[r2SCAN+rVV10] one NO molecule on free-standing monolayer h-BN with a triangular nine-atom hole (six B and three N) whose 9 rim atoms each carry one H, at the transition state for passing through: N-O bond length in the molecule = 1.160 Å, in-plane dilation Δr of the opening, as the mean displacement of the closest atoms away from the guest = 0.05 Å, largest sheet-atom displacement = 0.36 Å, host-sheet strain energy E_strain = 0.05 eV, total spin moment Ms = 1 μ_B